DFT results

monoclinic Ag2RuO2F4 [#12]
functional: r²SCAN+rVV10
incompressibility: 28 GPa